DFT results

Task: estimate the r2SCAN result for a Sc4HgS2(130) slab (No. 63).
Answer: work function φ 3.42 eV

Task: estimate the r2SCAN result for ScMoB4 (Pmma).
Answer: magnetization M 0.00 μ_B/atom

Task: estimate the r2SCAN result for La2PtSi2 (No. 12).
Answer: density ρ 7.40 g/cc, energy relative to competing phases 16 meV/atom, atomization energy per atom 5.64 eV/atom and DOS at E_F 0.44 per eV per atom

Q: What does r2SCAN give for a Gd2PtAl6Si4(10-14) slab (No. 166)?
A: The surface energy σ is 1.16 J/m².

Q: What does the bands' velocities (r²SCAN, with PBEsol's spin-orbit correction) give for Sc4GeTe3 (No. 65)?
A: The ω_p (r2SCAN + SOC correction, if any) is 3.20 eV.

Task: estimate the r²SCAN+U result for cubic CsFeO2.
Answer: theoretical absorption onset offset E_onset − E_g 0.05 eV, Δn at 589 nm 0.000 and refractive index n (λ = 589 nm) 2.05

Task: estimate the PBEsol, with HSE06's band energies result for zinc-blende BePo (F-43m).
Answer: ρ_acoustic/ρ_total for holes, to the nearest 5% 35 %, hole transport relaxation time τ_h 160 fs, hole mobility along the highest-mobility axis (full matrix elements) 960 cm²/(V s), absolute value of the Seebeck coefficient S at p = 10¹⁸ cm⁻³ (p-type, same model) 340 μV K⁻¹, hole density-of-states effective mass (HSE06 bands) 0.46 m_e and product of the hole mobility and the 3/2 power of the relative DOS effective mass 300 cm²/(V s)

Q: What does Boltzmann transport with scattering in proportion to the density of states (r²SCAN's bands fitted to HSE06's, with spin-orbit coupling) give for PbSb2Te4 (No. 166) (temperature: 900, bands: hse06, doping: 20)?
A: The n-type Seebeck coefficient S (n = 10²⁰ cm⁻³, T = 900 K, scattering rate ∝ DOS) is -17 μV K⁻¹ and the S (p = 10²⁰ cm⁻³, T = 900 K, τ⁻¹ ∝ DOS) is 14 μV K⁻¹.

Q: What does r2SCAN give for CuSn4S8 (No. 216)?
A: The bulk modulus B_0 is 58 GPa.

Q: What does time-dependent r²SCAN give for MgO (Fm-3m)?
A: The TDDFT principal electron energy-loss peak position is 23.8 eV.

Task: estimate the r²SCAN+rVV10, for the best-conducting or the mean polarisation result for Ta7Mo (P4/mmm) (remark: above a zero of ε1 at 2.09 eV that is too damped to count).
Answer: lowest plasmon excitation energy (polarization-averaged or polarized along the best-conducting direction) 22.60 eV

Task: estimate the r2SCAN result for MnGaAl (No. 129).
Answer: maximum magnetic moment on an individual atom 2.58 μ_B, magnetic polarization J 0.00 T, abs((N_↑ − N_↓)/(N_↑ + N_↓)) at E_F 0.00 % and lowest energy among non-FM spin configurations, referenced to FM -25 meV per magnetic atom

Task: estimate the r²SCAN+rVV10 result for CdVO3Cl (No. 62) (remark: or more).
Answer: m*_e along the heaviest axis 50 m_e

Task: estimate the r2SCAN result for Sc5SbSe4 (No. 166).
Answer: theoretical band gap 0.00 eV

Q: What does r2SCAN give for a Cu2MgIn2S5(011) slab (No. 20)?
A: The surface energy σ is 0.55 J/m².

Task: estimate the r²SCAN, from the Fermi surface result for Pt5Se4 (P21/c).
Answer: average unscreened plasma frequency 3.24 eV

Q: What does r2SCAN give for the (101) surface of Ca2Cu7Al3 (P2/m)?
A: The surface energy σ is 1.24 J/m².

Q: What does r2SCAN give for a Na3WN3(010) slab (No. 9)?
A: The surface energy σ is 0.69 J/m².

Task: estimate the Boltzmann equation in r²SCAN result for NaSm3Ti2Sb2O14 (No. 13).
Answer: r2SCAN BTE coherent share of κ_lat at room temperature 40.24 % and average phonon linewidth-to-frequency ratio at room temperature from the Boltzmann transport equation with r2SCAN 3.97 %

Q: What does perturbation theory (r²SCAN+U) give for CuCdVO4 (No. 63)?
A: The ε_∞ (AMSET input) is 5.0.

Task: estimate the r²SCAN+rVV10 result for Y3BiS6 (No. 11).
Answer: formation enthalpy -1.91 eV/atom

Q: What does r²SCAN, with independent particles give for La4PdCu3 (Pmm2)?
A: The thin-film extinction coefficient (k) at λ = 365 nm is 2.28 and the n (film, λ = 365 nm) is 2.14.

Task: estimate the r²SCANh result for HfVO4 (No. 13).
Answer: theoretical band gap 1.98 eV

Task: estimate the AMSET without the carriers' screening of phonons (r²SCAN's bands fitted to HSE06's, with spin-orbit coupling) result for GaAlSnTe (No. 9).
Answer: AMSET thermopower at n = 10¹⁹ cm⁻³ and T = 600 K -294 μV K⁻¹, inverse electron lifetime due to polar phonons in the impurity-free crystal at 600 K 18.8 per ps, POP share of the total electron scattering rate at 600 K (pure crystal) 76 % and σ (AMSET, n_e = 10¹⁹ cm⁻³, T = 600 K) 357 S/cm